{"compound": "iron silicide (FeSi)", "space_group": "No. 221", "system": "Bi dopant on a Si site, site fraction 1/16", "method": "PET-MAD-S 1.6 (machine-learned potential)", "substitution energy E_sub [eV]": 5.9}
{"compound": "Y4Au3Zn intermetallic", "space_group": "No. 25", "method": "PBEsol", "density of electronic states g(E) within roughly 0.4 eV on either side of the Fermi level [states/eV per atom]": 0.834}
{"compound": "vanadium germanide (V7Ge)", "space_group": "No. 200", "system": "In dopant on a Ge site, site fraction 1/4", "method": "MS0", "remark": "doubtful: it includes the strain energy of another functional's geometry", "substitution energy E_sub [eV]": 2.0}
{"compound": "InGaNAs", "space_group": "No. 160", "system": "(11-20)-oriented surface, 7.4 Å slab", "method": "HSE06", "calculated band gap [eV]": 0.9}
{"compound": "rhodium nickel silicide (RhNiSi2)", "space_group": "No. 99", "system": "Cu dopant on a Ni site, site fraction 1/8", "method": "r2SCAN", "density of electronic states g(E) within roughly 0.4 eV on either side of the Fermi level [states/eV per atom]": 0.316}
{"compound": "Zr4CN3", "space_group": "P4/mmm", "method": "PET-OMat-S (machine-learned potential)", "ΔH_f [eV per atom]": -1.6}
{"compound": "LiCu3AgZn4 intermetallic", "space_group": "No. 44", "method": "r2SCAN", "ΔH_f [eV per atom]": -0.1}
{"compound": "Mg3Y3Pd2Au intermetallic", "system": "(10-10)-oriented slab, roughly 13 angstroms thick, using the ordered phase's crystallographic axes, outermost yttrium atoms replaced by scandium", "method": "r2SCAN", "density of electronic states g(E) within roughly 0.2 eV on either side of the Fermi level [states/eV per atom]": 0.853}